Relaxed structures from a DFT study of Bi on As's site at the As core of the Frank partial of vacancy type in GaAs (F-43m)

They can include metastable forms and reference structures, such as a clean host or a free molecule. Learned potentials proposed many of the starting structures, and made any amorphous part.

The defect in the dipole's cell (As307BiGa308, charge +1, net moment 1 μB), relaxed in r2SCAN:
616
Lattice="21.3215 -21.2769 -1.8854 20.0624 21.2769 1.9412 0 0 16.0337" pbc="T T T"
Ga 10.262 -3.681 -0.053
Ga 12.72 -0.866 -0.056
Ga 26.284 -11.035 0.035
As 26.291 -8.579 0.035
Ga 21.702 -7.755 0.05
Ga 28.537 -7.61 0.014
As 33.068 -7.444 0.039
Ga 7.858 -6.664 0.041
As 21.711 -5.31 0.048
As 28.513 -5.202 0.025
As 14.85 -4.965 0.049
Ga 24.011 -4.543 0.04
As 7.897 -4.194 0.029
Ga 30.557 -3.878 0.038
Ga 3.352 -2.957 0.029
As 24.105 -2.109 0.037
Ga 29.545 -1.696 0.04
Ga 26.368 -1.223 0.023
As 3.497 -0.471 0.041
As 37.711 -0.355 0.05
As 19.105 -18.344 0.091
Ga 21.489 -17.579 0.095
As 21.58 -15.117 0.073
Ga 23.934 -14.334 0.065
Ga 16.945 -14.105 0.075
As 23.967 -11.872 0.052
As 17.002 -11.64 0.066
Ga 19.346 -10.951 0.062
Ga 12.431 -10.412 0.073
As 19.38 -8.501 0.056
As 12.447 -7.956 0.08
Ga 14.816 -7.402 0.053
Ga 35.275 -6.256 0.057
Ga 17.198 -4.338 0.055
As 35.281 -3.732 0.053
Ga 37.64 -2.85 0.057
As 17.254 -1.917 0.078
Ga 19.57 -1.174 0.06
Bi 12.425 1.741 0.606
Ga 9.436 7.623 1.835
As 14.095 7.658 1.936
As 9.517 10.069 1.895
Ga 11.683 11.35 1.926
As 27.469 -11.779 2.05
Ga 29.676 -10.604 2.04
As 29.757 -8.145 2.044
Ga 25.15 -7.764 2.042
Ga 31.893 -6.776 2.05
As 25.153 -5.314 2.041
Ga 27.411 -4.384 2.028
As 31.89 -4.268 2.045
Ga 13.73 -4.11 2.049
As 4.504 -3.835 2.031
Ga 6.892 -3.172 2.032
As 27.73 -1.954 2.032
Ga 23 -1.248 2.045
As 7.176 -0.652 2.02
As 34.068 -0.306 2.042
Ga 4.809 0.319 2.019
Ga 31.876 0.992 2.031
As 22.995 1.179 2.045
Ga 25.302 1.955 2.034
As 4.956 2.822 2.018
As 32.157 3.475 2.022
Ga 7.349 3.624 2.041
Ga 34.542 4.028 2.024
As 25.303 4.361 2.025
Ga 27.649 4.926 2.021
Ga 20.835 5.304 2.032
As 7.347 6.201 1.954
As 34.652 6.515 2.011
As 27.726 7.359 2.006
As 20.848 7.743 1.999
Ga 30.105 7.86 2.007
Ga 23.163 8.479 2
Ga 16.343 8.59 1.972
As 30.125 10.317 1.997
As 23.186 10.921 1.985
As 16.308 11.03 1.957
Ga 25.526 11.596 1.989
Ga 18.616 11.868 1.969
As 25.555 14.043 1.977
As 18.638 14.323 1.958
Ga 20.978 15.105 1.968
As 21.045 17.564 1.959
As 22.675 -18.407 2.105
Ga 17.937 -17.493 2.094
As 25.112 -15.144 2.074
As 18.062 -15.014 2.079
Ga 20.421 -14.278 2.078
Ga 27.447 -14.279 2.052
As 20.479 -11.815 2.066
As 13.548 -11.34 2.067
Ga 22.813 -11.044 2.058
Ga 15.9 -10.723 2.069
As 22.842 -8.586 2.051
As 15.925 -8.272 2.066
As 8.96 -7.571 2.053
Ga 18.272 -7.626 2.061
Ga 11.312 -6.974 2.056
As 18.298 -5.188 2.062
As 11.324 -4.486 2.057
Ga 20.612 -4.455 2.054
Ga 34.057 -2.932 2.051
As 20.692 -2.018 2.056
As 13.699 -1.695 2.059
Ga 16.091 -1.075 2.063
Ga 38.951 0.454 2.052
As 16.25 1.319 2.095
Ga 18.525 2.094 2.062
As 18.545 4.525 2.054
Ga 13.987 5.267 2.145
As 11.543 4.788 2.573
As 12.71 1.581 3.478
As 10.84 6.923 3.687
Ga 12.904 8.296 3.92
As 12.893 10.724 3.933
As 15.15 14.254 3.949
As 19.97 20.877 3.949
As 26.281 -8.576 4.05
As 12.45 -7.941 4.037
Ga 28.51 -7.573 4.038
As 33.075 -7.464 4.05
As 28.498 -5.177 4.042
Ga 24.015 -4.544 4.047
Ga 30.555 -3.875 4.046
Ga 3.352 -2.959 4.028
Ga 29.544 -1.694 4.023
Ga 19.562 -1.166 4.047
Ga 26.37 -1.227 4.045
As 3.503 -0.475 4
Ga 1.161 0.397 3.996
As 30.538 0.5 4.039
Ga 35.36 0.514 4.038
As 26.402 1.152 4.046
Ga 21.866 2.02 4.048
Ga 15.036 2.132 4.034
As 35.617 3.045 4.032
Ga 3.739 3.656 4.005
As 28.738 4.118 4.044
As 21.919 4.453 4.043
Ga 31.125 4.477 4.038
Ga 24.226 5.194 4.046
As 31.212 6.935 4.017
Ga 33.576 7.476 4.018
As 24.274 7.623 4.005
As 17.441 7.787 3.996
Ga 26.614 8.274 3.99
Ga 19.74 8.59 4.004
As 26.643 10.709 3.987
As 19.75 11.037 3.98
Ga 29.018 11.244 3.999
Ga 15.135 11.779 3.96
Ga 22.077 11.798 3.986
As 22.12 14.254 3.974
Ga 24.473 14.967 3.983
Ga 17.469 15.132 3.96
As 17.504 17.599 3.95
Ga 19.872 18.4 3.959
As 19.106 -18.346 4.103
Ga 21.49 -17.583 4.11
As 21.578 -15.12 4.086
Ga 23.931 -14.339 4.081
Ga 16.944 -14.111 4.08
As 23.959 -11.875 4.066
As 17.002 -11.645 4.07
Ga 19.347 -10.952 4.069
Ga 26.27 -11.035 4.054
Ga 12.438 -10.397 4.055
As 19.382 -8.502 4.063
Ga 21.704 -7.756 4.056
Ga 14.813 -7.372 4.07
Ga 7.858 -6.641 4.056
Ga 35.277 -6.261 4.063
As 21.714 -5.311 4.055
As 14.839 -4.93 4.074
Ga 17.191 -4.326 4.064
As 7.898 -4.165 4.06
As 35.282 -3.736 4.053
Ga 37.639 -2.85 4.065
As 24.107 -2.111 4.05
As 17.245 -1.905 4.053
Ga 12.674 -0.735 4.12
As 37.71 -0.355 4.054
Ga 8.239 0.114 4.149
As 19.565 1.265 4.089
As 8.529 2.623 4.064
As 15.17 4.521 4.104
Ga 17.437 5.357 4.052
Ga 10.264 -3.646 4.163
Ga 10.975 3.149 4.309
As 10.337 -1.223 4.804
Ga 28.617 1.828 4.8
Ga 9.551 7.333 5.818
As 9.598 9.881 5.848
As 7.341 6.154 5.915
Ga 11.686 11.317 5.937
As 27.486 -11.799 6.044
Ga 29.713 -10.661 5.97
As 29.773 -8.184 6.011
Ga 31.892 -6.779 6.045
Ga 27.409 -4.372 6.048
As 31.89 -4.267 6.05
As 4.467 -3.85 6.041
As 27.749 -1.945 6.046
Ga 4.659 0.34 6.033
Ga 31.936 0.871 6.04
As 22.948 1.168 6.049
Ga 25.227 1.914 6.039
As 4.942 2.823 6.009
As 32.154 3.411 6.031
Ga 7.356 3.609 6.037
Ga 34.527 4.019 6.034
As 25.345 4.343 6.031
Ga 27.675 5.062 6.027
Ga 20.811 5.295 6.046
As 34.649 6.506 6.024
As 13.993 7.534 5.954
As 27.712 7.458 6.014
As 20.859 7.736 6.004
Ga 30.108 7.881 6.015
Ga 16.252 8.522 5.991
Ga 23.172 8.482 6.007
As 30.134 10.334 6.006
As 23.19 10.923 5.992
As 16.284 10.983 5.97
Ga 25.534 11.584 5.997
Ga 18.594 11.846 5.98
As 25.562 14.037 5.99
As 18.628 14.307 5.967
Ga 20.97 15.096 5.975
As 21.043 17.559 5.963
As 22.688 -18.406 6.119
Ga 17.933 -17.493 6.102
As 25.133 -15.145 6.082
As 18.059 -15.014 6.087
Ga 20.416 -14.278 6.086
Ga 27.487 -14.304 6.06
As 20.476 -11.815 6.074
As 13.538 -11.32 6.072
Ga 22.808 -11.041 6.068
Ga 15.898 -10.733 6.071
As 22.84 -8.584 6.061
As 15.926 -8.287 6.062
Ga 25.147 -7.759 6.053
As 8.973 -7.576 6.057
Ga 18.269 -7.63 6.066
Ga 11.358 -7.095 6.067
As 25.153 -5.309 6.052
As 18.293 -5.194 6.064
As 11.41 -4.665 6.068
Ga 20.606 -4.46 6.057
Ga 13.742 -4.006 6.077
Ga 6.832 -3.168 6.062
Ga 34.073 -2.95 6.058
As 20.663 -2.026 6.058
As 13.85 -1.557 6.104
Ga 22.975 -1.258 6.051
Ga 16.202 -1.03 6.072
As 6.918 -0.635 6.083
As 34.128 -0.338 6.05
Ga 38.959 0.451 6.06
As 16.062 1.374 6.129
Ga 18.396 2.113 6.077
As 18.509 4.538 6.075
Ga 13.899 5.089 6.096
As 12.094 3.461 6.425
As 10.379 -1.186 7.33
Ga 28.618 1.83 7.272
As 10.705 6.869 7.877
As 12.875 10.669 7.948
Ga 26.282 -11.035 8.05
Ga 28.535 -7.607 8.028
As 28.511 -5.201 8.04
As 14.85 -4.961 8.05
As 7.915 -4.173 8.043
Ga 10.277 -3.621 7.969
Ga 3.351 -2.958 8.046
As 24.108 -2.11 8.05
Ga 26.369 -1.222 8.038
Ga 8.33 0.206 7.96
Ga 1.157 0.398 8.036
As 30.536 0.5 8.039
As 26.405 1.157 8.033
As 19.574 1.258 8.047
As 35.616 3.042 8.039
Ga 3.762 3.656 8.013
As 28.738 4.124 8.014
As 21.924 4.451 8.043
Ga 31.126 4.479 8.019
Ga 24.229 5.193 8.017
As 31.212 6.937 8.018
Ga 33.572 7.491 8.021
As 24.271 7.622 8.016
As 17.448 7.782 7.99
Ga 12.832 8.21 7.953
Ga 26.612 8.272 8.035
Ga 19.744 8.586 7.997
As 26.64 10.706 8.013
As 19.75 11.032 7.985
Ga 29.012 11.244 8.008
Ga 15.113 11.761 7.965
Ga 22.075 11.793 7.993
As 15.143 14.245 7.957
As 22.111 14.247 7.982
Ga 24.46 14.957 7.987
Ga 17.464 15.128 7.967
As 17.505 17.599 7.958
Ga 19.878 18.402 7.966
As 19.994 20.879 7.957
As 19.103 -18.344 8.108
Ga 21.487 -17.579 8.112
As 21.579 -15.117 8.09
Ga 23.933 -14.334 8.08
Ga 16.945 -14.107 8.09
As 23.966 -11.872 8.068
As 17.003 -11.643 8.077
Ga 19.346 -10.952 8.077
Ga 12.431 -10.41 8.087
As 26.289 -8.578 8.051
As 19.381 -8.502 8.069
As 12.448 -7.955 8.093
Ga 21.702 -7.755 8.064
As 33.07 -7.453 8.056
Ga 14.815 -7.395 8.059
Ga 7.865 -6.644 8.056
Ga 35.275 -6.26 8.074
As 21.712 -5.31 8.061
Ga 24.012 -4.543 8.055
Ga 17.195 -4.331 8.068
Ga 30.556 -3.879 8.054
As 35.281 -3.735 8.07
Ga 37.64 -2.852 8.074
As 17.248 -1.911 8.087
Ga 29.545 -1.696 8.055
Ga 19.564 -1.173 8.074
Ga 12.702 -0.589 8.079
As 3.492 -0.472 8.059
As 37.711 -0.356 8.067
Ga 35.361 0.511 8.062
Ga 21.872 2.018 8.054
As 8.579 2.825 8.058
As 15.113 4.524 8.135
Ga 17.391 5.354 8.086
Ga 14.957 2.12 8.227
Ga 10.711 4.364 8.207
As 12.598 1.741 8.883
Ga 9.466 7.578 9.83
As 9.531 10.035 9.906
Ga 11.685 11.338 9.941
Ga 29.677 -10.606 10.036
Ga 27.41 -4.382 10.043
As 4.502 -3.838 10.047
Ga 6.89 -3.174 10.045
As 27.73 -1.952 10.047
As 13.711 -1.73 10.046
As 7.165 -0.658 10.031
Ga 4.806 0.317 10.037
Ga 31.876 0.992 10.048
Ga 25.307 1.955 10.047
As 4.966 2.819 10.035
As 32.157 3.474 10.039
Ga 7.369 3.613 10.043
Ga 34.541 4.028 10.04
As 25.304 4.361 10.041
Ga 27.649 4.927 10.037
Ga 20.831 5.305 10.046
As 7.356 6.189 9.968
As 34.652 6.514 10.027
As 27.726 7.36 10.022
As 14.093 7.658 9.957
As 20.847 7.743 10.014
Ga 30.105 7.861 10.023
Ga 23.162 8.481 10.016
Ga 16.341 8.587 9.989
As 30.125 10.318 10.013
As 23.188 10.924 10.001
As 16.308 11.027 9.974
Ga 25.528 11.603 10.006
Ga 18.615 11.867 9.986
As 25.563 14.051 9.994
As 18.637 14.322 9.975
Ga 20.977 15.104 9.984
As 21.043 17.563 9.976
As 22.676 -18.407 10.121
Ga 17.936 -17.492 10.111
As 25.112 -15.145 10.088
As 18.061 -15.014 10.096
Ga 20.42 -14.278 10.094
Ga 27.447 -14.28 10.057
As 20.478 -11.815 10.082
As 27.469 -11.78 10.061
As 13.548 -11.343 10.08
Ga 22.812 -11.043 10.073
Ga 15.901 -10.729 10.079
As 22.841 -8.586 10.068
As 15.929 -8.281 10.068
As 29.757 -8.147 10.052
Ga 25.149 -7.763 10.057
As 8.959 -7.573 10.067
Ga 18.273 -7.63 10.073
Ga 11.31 -6.979 10.067
Ga 31.893 -6.777 10.062
As 25.152 -5.313 10.057
As 18.303 -5.193 10.069
As 11.328 -4.495 10.062
Ga 20.615 -4.458 10.066
As 31.889 -4.269 10.06
Ga 13.735 -4.128 10.054
Ga 34.057 -2.933 10.067
As 20.699 -2.021 10.063
Ga 23.005 -1.249 10.058
Ga 16.09 -1.083 10.08
As 34.067 -0.307 10.059
Ga 38.95 0.453 10.069
As 23.002 1.178 10.054
As 16.264 1.311 10.094
Ga 18.532 2.095 10.071
As 18.541 4.524 10.065
Ga 13.992 5.267 10.161
As 11.569 4.753 10.61
As 12.766 1.473 11.414
As 10.842 6.893 11.712
Ga 12.897 8.283 11.937
As 12.451 -7.952 12.048
Ga 28.51 -7.574 12.048
Ga 3.352 -2.961 12.044
Ga 29.543 -1.694 12.038
As 3.502 -0.477 12.018
Ga 1.161 0.397 12.014
Ga 15.063 2.109 12.03
As 35.617 3.045 12.049
Ga 3.74 3.655 12.015
As 31.211 6.934 12.033
Ga 33.575 7.474 12.033
As 24.274 7.623 12.02
As 17.44 7.78 12.013
Ga 26.614 8.274 12.005
Ga 19.739 8.587 12.02
As 12.892 10.714 11.954
As 26.642 10.708 12.003
As 19.749 11.035 11.997
Ga 29.016 11.244 12.014
Ga 15.133 11.775 11.976
Ga 22.076 11.796 12.002
As 15.149 14.251 11.966
As 22.119 14.252 11.991
Ga 24.472 14.965 11.999
Ga 17.468 15.13 11.976
As 17.503 17.598 11.967
Ga 19.871 18.399 11.975
As 19.969 20.876 11.967
As 19.106 -18.345 12.119
Ga 21.49 -17.582 12.125
As 21.578 -15.119 12.102
Ga 23.931 -14.338 12.095
Ga 16.943 -14.11 12.097
As 23.958 -11.875 12.081
As 17.001 -11.645 12.086
Ga 19.346 -10.953 12.086
Ga 26.27 -11.034 12.066
Ga 12.437 -10.405 12.069
As 26.28 -8.576 12.065
As 19.381 -8.503 12.079
Ga 21.703 -7.756 12.073
As 33.074 -7.46 12.065
Ga 14.82 -7.404 12.076
Ga 7.854 -6.65 12.071
Ga 35.277 -6.259 12.079
As 21.714 -5.311 12.071
As 28.498 -5.178 12.056
As 14.857 -4.973 12.062
Ga 24.015 -4.545 12.064
Ga 17.201 -4.34 12.074
As 7.894 -4.177 12.073
Ga 30.554 -3.875 12.06
As 35.281 -3.734 12.069
Ga 37.639 -2.85 12.082
As 24.107 -2.111 12.067
As 17.267 -1.921 12.054
Ga 19.578 -1.174 12.057
Ga 26.371 -1.228 12.062
Ga 12.692 -0.83 12.097
As 37.71 -0.354 12.072
As 30.537 0.501 12.057
Ga 35.36 0.514 12.054
As 26.401 1.152 12.064
As 19.588 1.257 12.087
Ga 21.882 2.019 12.057
As 8.548 2.598 12.079
As 28.737 4.117 12.061
As 15.175 4.5 12.115
As 21.921 4.452 12.055
Ga 31.124 4.477 12.055
Ga 24.227 5.194 12.061
Ga 17.442 5.348 12.07
Ga 10.265 -3.678 12.162
Ga 8.236 0.095 12.152
Ga 11.023 3.02 12.257
As 10.341 -1.259 12.787
Ga 28.616 1.828 12.818
Ga 9.528 7.361 13.811
As 7.335 6.157 13.926
As 9.588 9.901 13.855
Ga 29.706 -10.65 13.983
As 29.771 -8.176 14.025
As 13.907 -1.666 14.038
Ga 4.664 0.338 14.047
As 4.944 2.822 14.019
As 32.154 3.411 14.047
Ga 7.356 3.612 14.039
As 25.344 4.341 14.047
Ga 27.674 5.06 14.043
As 34.649 6.506 14.041
As 13.998 7.544 13.979
As 27.71 7.456 14.03
As 20.861 7.735 14.019
Ga 30.107 7.878 14.031
Ga 16.262 8.528 14.009
Ga 23.173 8.481 14.022
As 30.132 10.33 14.021
As 23.188 10.921 14.009
As 16.285 10.987 13.987
Ga 11.684 11.324 13.95
Ga 25.532 11.58 14.013
Ga 18.596 11.847 13.997
As 25.558 14.032 14.006
As 18.628 14.308 13.984
Ga 20.97 15.096 13.991
As 21.042 17.559 13.98
As 22.689 -18.405 14.133
Ga 17.934 -17.491 14.119
As 25.131 -15.145 14.097
As 18.058 -15.012 14.105
Ga 20.417 -14.277 14.103
Ga 27.482 -14.3 14.074
As 20.476 -11.814 14.092
As 27.484 -11.796 14.059
As 13.538 -11.321 14.089
Ga 22.809 -11.041 14.085
Ga 15.898 -10.736 14.091
As 22.84 -8.583 14.079
As 15.925 -8.29 14.084
Ga 25.148 -7.759 14.07
As 8.969 -7.586 14.073
Ga 18.269 -7.634 14.084
Ga 11.356 -7.118 14.08
Ga 31.891 -6.773 14.06
As 25.153 -5.309 14.07
As 18.295 -5.198 14.082
As 11.412 -4.691 14.073
Ga 20.608 -4.462 14.076
Ga 27.41 -4.375 14.065
As 31.889 -4.263 14.066
Ga 13.764 -4.098 14.066
As 4.466 -3.853 14.056
Ga 6.834 -3.181 14.076
Ga 34.072 -2.948 14.074
As 20.667 -2.028 14.077
As 27.748 -1.948 14.064
Ga 22.979 -1.259 14.069
Ga 16.241 -1.059 14.078
As 6.925 -0.644 14.098
As 34.128 -0.337 14.067
Ga 38.959 0.452 14.077
Ga 31.935 0.871 14.058
As 22.948 1.168 14.067
As 16.122 1.346 14.098
Ga 25.227 1.913 14.058
Ga 18.442 2.105 14.075
Ga 34.526 4.019 14.051
As 18.519 4.533 14.09
Ga 13.978 5.108 14.129
Ga 20.82 5.294 14.061
As 11.988 3.674 14.417
As 10.352 -1.261 15.302
Ga 28.616 1.83 15.291
As 10.659 6.968 15.892
Ga 8.332 0.203 15.976
Ga 3.762 3.657 16.026
As 28.737 4.124 16.031
Ga 31.126 4.478 16.036
Ga 24.23 5.191 16.035
As 31.211 6.936 16.034
Ga 33.572 7.49 16.039
As 24.27 7.62 16.033
As 17.457 7.79 16.008
Ga 12.835 8.23 15.976
Ga 19.753 8.59 16.014
As 12.872 10.683 15.964
As 26.637 10.701 16.029
As 19.752 11.035 16.002
Ga 29.009 11.236 16.024
Ga 15.114 11.767 15.983
Ga 22.077 11.793 16.01
As 15.143 14.25 15.974
As 22.111 14.247 15.999
Ga 24.459 14.954 16.003
Ga 17.465 15.13 15.984
As 17.505 17.6 15.975
Ga 19.878 18.402 15.983
As 19.994 20.88 15.974
Ga 1.159 0.399 16.052
As 30.535 0.5 16.056
Ga 35.361 0.512 16.079
As 26.402 1.156 16.052
As 19.575 1.257 16.071
Ga 21.873 2.016 16.075
As 8.558 2.852 16.076
As 35.617 3.043 16.056
As 21.926 4.45 16.061
Ga 17.419 5.364 16.104
Ga 26.611 8.269 16.051
Ga 15.074 2.101 16.174
Ga 10.588 4.515 16.236
As 15.147 4.515 16.165
